{"formula": "tetragonal GdYO2Br2", "sg": "P4mm", "xc": "r2SCAN + spin-orbit coupling", "magnetic anisotropy constant K [MJ/m³]": 0.27, "magnetic anisotropy ΔE [meV per magnetic atom]": 0.21}
{"formula": "monoclinic LiGe2VO6", "sg": "P2_1/c", "xc": "r2SCAN + spin-orbit coupling", "magnetic anisotropy constant K [MJ/m³]": 0.0034, "magnetic anisotropy ΔE [meV per magnetic atom]": 0.0024}
{"formula": "cubic Fr2KCrH6", "sg": "Fm-3m", "xc": "r2SCAN + spin-orbit coupling", "magnetic anisotropy constant K [MJ/m³]": -0.038, "magnetic anisotropy ΔE [meV per magnetic atom]": -0.044}
{"formula": "tetragonal ZrCrAl5", "sg": "P4/mmm", "xc": "r2SCAN + spin-orbit coupling", "magnetic anisotropy constant K [MJ/m³]": 0.0080, "magnetic anisotropy ΔE [meV per magnetic atom]": 0.0060}
{"formula": "orthorhombic Hf3Fe4P4", "sg": "Immm", "xc": "r2SCAN + spin-orbit coupling", "magnetic anisotropy constant K [MJ/m³]": 0.51, "magnetic anisotropy ΔE [meV per magnetic atom]": 0.12, "μ₀H_K [T]": 2.1, "magnetic hardness parameter κ": 1.32, "theoretical maximum energy product [kJ/m³]": 73}
{"formula": "tetragonal Mn2AlB2", "sg": "P4/mbm", "xc": "r2SCAN + spin-orbit coupling", "magnetic anisotropy constant K [MJ/m³]": -0.40, "magnetic anisotropy ΔE [meV per magnetic atom]": -0.054}
{"formula": "tetragonal Ni9IrGe2", "sg": "P4/mmm", "xc": "r2SCAN + spin-orbit coupling", "magnetic anisotropy constant K [MJ/m³]": -4.40, "magnetic anisotropy ΔE [meV per magnetic atom]": -0.62}
{"formula": "rhombohedral LiBi2MnO6", "sg": "R3", "xc": "r2SCAN + spin-orbit coupling", "magnetic anisotropy constant K [MJ/m³]": -1.58, "magnetic anisotropy ΔE [meV per magnetic atom]": -1.2}
{"formula": "tetragonal Cu2NiInS4", "sg": "I-42m", "xc": "r2SCAN + spin-orbit coupling", "magnetic anisotropy constant K [MJ/m³]": -0.037, "magnetic anisotropy ΔE [meV per magnetic atom]": -0.035}
{"formula": "tetragonal Fe3Rh2", "sg": "I4/mmm", "xc": "r2SCAN + spin-orbit coupling", "magnetic anisotropy constant K [MJ/m³]": 0.49, "magnetic anisotropy ΔE [meV per magnetic atom]": 0.067, "μ₀H_K [T]": 0.61, "magnetic hardness parameter κ": 0.39, "theoretical maximum energy product [kJ/m³]": 692}
{"formula": "tetragonal CrSiSe2F", "sg": "P4/mmm", "xc": "r2SCAN + spin-orbit coupling", "magnetic anisotropy constant K [MJ/m³]": -0.061, "magnetic anisotropy ΔE [meV per magnetic atom]": -0.034}
{"formula": "Mn4FeCo10Ge5", "sg": "R-3m", "xc": "r2SCAN + spin-orbit coupling", "magnetic anisotropy constant K [MJ/m³]": -0.0019, "magnetic anisotropy ΔE [meV per magnetic atom]": -0.0002}
{"formula": "monoclinic MnSbO2At", "sg": "P2_1/m", "xc": "r2SCAN + spin-orbit coupling", "magnetic anisotropy constant K [MJ/m³]": 0.17, "magnetic anisotropy ΔE [meV per magnetic atom]": 0.12}
{"formula": "rhombohedral Co2FePdSe6", "sg": "R3", "xc": "r2SCAN + spin-orbit coupling", "magnetic anisotropy constant K [MJ/m³]": 0.46, "magnetic anisotropy ΔE [meV per magnetic atom]": 0.17, "μ₀H_K [T]": 5.5, "magnetic hardness parameter κ": 3.62, "theoretical maximum energy product [kJ/m³]": 9}
{"formula": "cubic VFeRuGe", "sg": "F-43m", "xc": "r2SCAN + spin-orbit coupling", "magnetic anisotropy constant K [MJ/m³]": -0.28, "magnetic anisotropy ΔE [meV per magnetic atom]": -0.088}
{"formula": "tetragonal Mn2Ni9Sn", "sg": "P4/mmm", "xc": "r2SCAN + spin-orbit coupling", "magnetic anisotropy constant K [MJ/m³]": 0.081, "magnetic anisotropy ΔE [meV per magnetic atom]": 0.0071, "μ₀H_K [T]": 0.20, "magnetic hardness parameter κ": 0.32, "theoretical maximum energy product [kJ/m³]": 129}
{"formula": "orthorhombic WCrP2", "sg": "Imm2", "xc": "r2SCAN + spin-orbit coupling", "magnetic anisotropy constant K [MJ/m³]": 1.40, "magnetic anisotropy ΔE [meV per magnetic atom]": 0.48}
{"formula": "CaZr2Ni9", "sg": "R-3m", "xc": "r2SCAN + spin-orbit coupling", "magnetic anisotropy constant K [MJ/m³]": 0.0071, "magnetic anisotropy ΔE [meV per magnetic atom]": 0.0009}
{"formula": "NiPt3Zn2", "sg": "P4/mmm", "xc": "r2SCAN + spin-orbit coupling", "magnetic anisotropy constant K [MJ/m³]": 3.95, "magnetic anisotropy ΔE [meV per magnetic atom]": 2.0}
{"formula": "Y2Co3Si", "sg": "P63/mmc", "xc": "r2SCAN + spin-orbit coupling", "magnetic anisotropy constant K [MJ/m³]": -0.26, "magnetic anisotropy ΔE [meV per magnetic atom]": -0.051}
{"formula": "tetragonal La2CoZnC", "sg": "P4/mmm", "xc": "r2SCAN + spin-orbit coupling", "magnetic anisotropy constant K [MJ/m³]": 0.39, "magnetic anisotropy ΔE [meV per magnetic atom]": 0.26}
{"formula": "monoclinic VAl", "sg": "P2_1/m", "xc": "r2SCAN + spin-orbit coupling", "magnetic anisotropy constant K [MJ/m³]": 0.027, "magnetic anisotropy ΔE [meV per magnetic atom]": 0.0049}
{"formula": "hexagonal Hf6FeTe2", "sg": "P-62m", "xc": "r2SCAN + spin-orbit coupling", "magnetic anisotropy constant K [MJ/m³]": 0.23, "magnetic anisotropy ΔE [meV per magnetic atom]": 0.26}
{"formula": "tetragonal LiFeI4", "sg": "P-42c", "xc": "r2SCAN + spin-orbit coupling", "magnetic anisotropy constant K [MJ/m³]": 0.11, "magnetic anisotropy ΔE [meV per magnetic atom]": 0.16}
{"formula": "tetragonal Li2SrRu2O7", "sg": "I4/mmm", "xc": "r2SCAN + spin-orbit coupling", "magnetic anisotropy constant K [MJ/m³]": -0.39, "magnetic anisotropy ΔE [meV per magnetic atom]": -0.16}
{"formula": "tetragonal Ti3Fe2Cu", "sg": "P4/mmm", "xc": "r2SCAN + spin-orbit coupling", "magnetic anisotropy constant K [MJ/m³]": -0.067, "magnetic anisotropy ΔE [meV per magnetic atom]": -0.017}
{"formula": "Ti3Co2Ni", "sg": "P-3m1", "xc": "r2SCAN + spin-orbit coupling", "magnetic anisotropy constant K [MJ/m³]": -0.046, "magnetic anisotropy ΔE [meV per magnetic atom]": -0.0077}
{"formula": "monoclinic V2RuPt", "sg": "C2/m", "xc": "r2SCAN + spin-orbit coupling", "magnetic anisotropy constant K [MJ/m³]": 0.065, "magnetic anisotropy ΔE [meV per magnetic atom]": 0.011}
{"formula": "tetragonal MnFePt6", "sg": "P4/mmm", "xc": "r2SCAN + spin-orbit coupling", "magnetic anisotropy constant K [MJ/m³]": -1.04, "magnetic anisotropy ΔE [meV per magnetic atom]": -0.39}
{"formula": "tetragonal CoNi2Pt", "sg": "I-4m2", "xc": "r2SCAN + spin-orbit coupling", "magnetic anisotropy constant K [MJ/m³]": 0.91, "magnetic anisotropy ΔE [meV per magnetic atom]": 0.091, "μ₀H_K [T]": 2.4, "magnetic hardness parameter κ": 1.14, "theoretical maximum energy product [kJ/m³]": 176}
{"formula": "tetragonal Ni2PtCu", "sg": "I-4m2", "xc": "r2SCAN + spin-orbit coupling", "magnetic anisotropy constant K [MJ/m³]": 0.51, "magnetic anisotropy ΔE [meV per magnetic atom]": 0.077, "μ₀H_K [T]": 2.9, "magnetic hardness parameter κ": 1.82, "theoretical maximum energy product [kJ/m³]": 38}
{"formula": "monoclinic CrFe2SnC", "sg": "C2/m", "xc": "r2SCAN + spin-orbit coupling", "magnetic anisotropy constant K [MJ/m³]": 0.55, "magnetic anisotropy ΔE [meV per magnetic atom]": 0.073}